Formula	System	Method	Remark	Result
Cl loss from SiHCl3* to give SiHCl2* and Cl* on the Si-terminated (112) facet of tetragonal-phase WSi2 already carrying 14.5 F adatoms per nm²	slab cell with a surface area of 1.24 nm²	RPBE//rev-vdW-DF2	the surface itself rearranges; the layer rearranges into a lower form than its reference; the layer has a lower arrangement that the search missed; counts from the reactant's rearranged layer; the top may be too high, as its layer is in a higher form than the reactant's; may include a further rebuilding of the surface; only an estimate, as no saddle converged; the reactant is unbound in this method, so this means little	activation barrier from the adsorbed reactant 2.63 eV
B1 MgO	Sn interstitial, most stable configuration on the diffusion path	r2SCAN	not checked against measurements	lowest principal value of the elastic dipole (positive if it expands the crystal) (charge +4, Fermi level at the valence band top) 38.1 eV; middle principal value of the elastic dipole (positive if it expands the crystal) (charge +4, Fermi level at the valence band top) 38.2 eV; highest principal value of the elastic dipole (positive if it expands the crystal) (charge +4, Fermi level at the valence band top) 40.5 eV